| crystal | symmetry | system | method | remark | result | experiment |
|---|---|---|---|---|---|---|
| Al1 Ga3 N4 | Pm, no. 6 | ordered Pm structure with 33% unlike-atom pairs | DFT-LDA | doubtful: it includes the strain energy of another functional's geometry | formation energy -1.02 eV atom⁻¹ | - |
| Cs1 I6 Pt1 Rb1 | F-43m, no. 216 | - | DFT (PBEsol) | - | Poisson's ratio (Hill) 0.285; longitudinal acoustic velocity (polycrystalline average) 1.893 km/s; transverse wave speed cT in a polycrystalline solid 1.039 km/s; ΘD (elastic) 101.5 K | - |
| TlBiSe2 | R-3m | +2% biaxial strain in the (0001) plane | DFT (PBEsol) | - | elastic strain energy 4.427 meV atom⁻¹; average in-plane stress (σxx + σyy)/2 (tensile > 0) 1.265 GPa | - |
| Co2 Fe5 Mn1 Ni1 Pt1 | Pm, no. 6 | - | SevenNet-l3i5 (machine-learned potential) | - | formation energy -0.06 eV atom⁻¹ | - |
| As2 Ga2 In2 P1 Sb1 | Pmm2, no. 25 | under uniaxial strain of +1.6% in the [001] direction | HSE06 hybrid DFT | - | calculated energy band gap 0.56 eV | - |
| NaLiS2 | P63/mmc | - | DFT (PBE) | - | elastic stiffness coefficient c44 -2.23 GPa | - |
| barium monoselenide | Fm-3m, no. 225 | in the BaS lattice | HSE06@PBE | - | calculated energy band gap 2.45 eV | unstrained BaSe (NaCl type, Fm-3m): band gap 3.42 eV (single crystal, 2 K, indirect, X conduction band to Gamma valence band) |
| Ge1 Pt2 Ru2 Si3 | Pm, no. 6 | under biaxial strain of +1.5% in the (001) plane | PET-OMAD-S (machine-learned potential) | - | mean atomic volume 14.5 Å³ per atom | - |